Crystal & Symmetry & Method & Remark & Result \\
\hline
C13H11NOS & P21 & r²SCAN with spin–orbit coupling & - & valence-band spin-splitting energy 0.00 meV; spin-orbit-induced spin splitting in the conduction band 0.00 meV \\
Y3InN & Pm-3m & r2SCAN meta-GGA & - & 11 component of the elastic stiffness tensor in Voigt notation 186 GPa; 12 component of the elastic stiffness tensor in Voigt notation 45.1 GPa; 44 component of the elastic stiffness tensor in Voigt notation 69.3 GPa \\
NbMn4Fe & F-43m & r2SCAN meta-GGA & metallic, and in good metals electrons carry most of the heat & Pugh's ductility index (B/G) 1.44; longitudinal wave velocity 5.72 km/s; S-wave velocity V_S 3.44 km/s; Debye-averaged speed of sound 3.80 km/s; Debye temperature T_D 478 K; minimal lattice thermal conductivity (k_min) 1.3 W/(m·K) \\
LaMgIn2 & P4/mmm & r2SCAN meta-GGA & - & g(E_F) 0.36 per eV per atom \\
Ca2Pt2ZnSn3 & Cm & r2SCAN meta-GGA & - & compression modulus 74 GPa \\
Pd4BiAs3 & Imm2 & r2SCAN meta-GGA & - & mean net atomic charge of Pd from Bader analysis -0.15 e; mean net atomic charge of Bi from Bader analysis 0.58 e; mean net atomic charge of As from Bader analysis 0.00 e \\
La3ON2 & P-3m1 & r2SCAN meta-GGA & - & compression modulus 130 GPa \\
Nd3Tl & Pm-3m & r2SCAN meta-GGA & - & 11 component of the elastic stiffness tensor in Voigt notation 67.8 GPa; 12 component of the elastic stiffness tensor in Voigt notation 27.6 GPa; 44 component of the elastic stiffness tensor in Voigt notation 28.5 GPa \\
CmMnPO & P4/nmm & r²SCAN shifted to the HSE06 gap & - & RI (long-wavelength limit) 3.06; high-frequency dielectric constant 9.39; n(589 nm) 3.61; long-wavelength birefringence 0.391; refractive-index anisotropy at 589 nm 0.609; optical absorption edge at 1 μm⁻¹ (direct transitions only) 1.72 eV \\
YGaS3 & Ama2 & r²SCAN+rVV10 & - & m*_e (∥ layers) 0.41 m₀; density of states effective mass for electrons 1.4 m₀; conduction-band effective DOS at 300 K 4.1e+19 cm⁻³; energy offset of the second conduction band from the first 0.09 eV; hole effective mass 1.4 m₀; in-plane m_h* 2.9 m₀ \\
Co8Cu & I4/mmm & r²SCAN with spin–orbit coupling & - & orbital moment of Cu for c-axis magnetisation 0.005 μB; orbital magnetic moment of copper with spins along the a axis 0.002 μB \\
Ca2(HF)2(AsF6)(HF2)2F & P4322 & HSE06 hybrid DFT & - & calculated band gap 8.0 eV \\
LiAuSe & Fddd & r2SCAN meta-GGA & - & heat of formation -0.7 eV/atom \\
NbPt9In2 & P4/mmm & r2SCAN meta-GGA & - & interband contribution to ε_2 at 0.5 eV 24; interband contribution to ε_2 at 0.75 eV 38; interband contribution to ε_2 at 1 eV 41; interband contribution to ε_2 at 1.25 eV 37; interband contribution to ε_2 at 1.5 eV 42; interband contribution to ε_2 at 2 eV 44 \\
Hg2CdZnS4 & I-42m & r2SCAN meta-GGA & - & r²SCAN bandgap excluding SOC 0.76 eV \\
InAs2Se6 & C2/c & r²SCAN+rVV10 & - & compression modulus 15 GPa \\